compound  space group  system  theory  remark  result
MoP<sub>2</sub>  Cmc2<sub>1</sub>  vanadium atom occupying a molybdenum lattice site, on 1 of 12 sublattice sites  HSE12  -  DOS near E<sub>F</sub> (about ±0.4 eV) 0.142 states/eV per atom
HfTa<sub>2</sub>Nb<sub>2</sub>C<sub>5</sub>(100) surface  C2/m  film thickness 10.6 Å  DFT-r2SCAN  -  surface energy 2.41 J m-2
WCu4Al3  P4/mmm  -  DFT-r2SCAN  -  V/N 12.9 Å3/atom
Ga<sub>4</sub>Bi<sub>3</sub>Sb  P-43m  -  DFT-HSE06  doubtful: it includes the strain energy of another functional's geometry  formation energy from the elements -0.09 eV/atom
Hf2Zr3Se7Te3  P1  -  r2SCAN+D3(BJ)  -  DOS near E<sub>F</sub> (about ±0.4 eV) 0.147 states/eV per atom
NiSnSb(110) surface  Pmn2<sub>1</sub>  film thickness 8.7 Å  DFT-r2SCAN  -  surface energy 0.75 J m-2
VNi<sub>7</sub>  Fm-3m  neutral vanadium on the nickel site (next to 12 Ni), Ni-rich case, periodic cell with 32 atoms  DFT (LDA)  doubtful: it includes the strain energy of another functional's geometry  E<sub>f</sub> -1.18 eV
Y<sub>3</sub>Cu<sub>3</sub>Sb<sub>4</sub>  I-43d  arsenic atom occupying an antimony lattice site (AsSb), on 1 of 16 sublattice sites  DFT-r2SCAN  -  unit-cell parameter a 9.541 Å; ⟨d⟩ from the doped site to its 3 NNs 2.549 Å; lattice volume change on a per-atom basis -0.821 %